{"formula": "low-density non-crystalline InGaZnO4 (mass density 5.24 g/cm³)", "case": "O atom (bonded to 2 In and 1 Ga; 3.41 Å from the defect) at an O vacancy (charge +2; the missing O was bonded to 1 In, 1 Ga and 1 Zn; nearest metals Ga at 2.1 Å, In at 2.4 Å, Zn at 2.4 Å, Zn at 2.8 Å and In at 3.2 Å)", "xc": "LAK on r2SCAN geometries", "remark": "such values missed their lab check; a learned potential made the glass", "¹⁷O C_Q [MHz]": 4.76}